Computed values

WMo3N4 in P3m1; DFT (PBEsol); formation energy -0.27 eV per atom
NbWSSe3 in P3m1; r2SCAN meta-GGA (remark: doubtful: it includes the strain energy of another functional's geometry); formation energy -0.81 eV per atom
In2ZrF6 in P-3m1; DFT-LDA; formation energy -2.97 eV per atom
ScN in P-6m2; RPA@PBEsol (remark: doubtful: it includes the strain energy of another functional's geometry); formation energy -1.50 eV per atom; vs measured: ScN (Fm-3m): formation enthalpy = -1.626 eV/atom (298.15 K)
Mg2AsN3 in Cmc21; PET-MAD-S 1.6 (machine-learned potential); formation energy -0.68 eV per atom
Ag2WTe4 in I-42m; HSE06 hybrid DFT (remark: doubtful: it includes the strain energy of another functional's geometry); formation energy -0.02 eV per atom
LuSc3GaN5 in R3m; DFT-LDA (remark: doubtful: it includes the strain energy of another functional's geometry); formation energy -1.86 eV per atom
Sr2Sb2O5 in C2/m; N12; formation energy -1.90 eV per atom